DFT results

InAs in F-43m (in tension along [221], other stresses relaxed) was studied in r2SCAN meta-GGA, where its length of the most stretched In–As bond at 12.5% tensile strain equals 2.825 angstrom, its length of the most stretched In–As bond at 15% tensile strain equals 2.873 angstrom, its length of the most stretched In–As bond at 17.5% tensile strain equals 2.924 angstrom, its length of the most stretched In–As bond at 20% tensile strain equals 2.988 angstrom, its length of the most stretched In–As bond at 22.5% tensile strain equals 3.053 angstrom and its length of the most stretched In–As bond at 25% tensile strain equals 3.233 angstrom.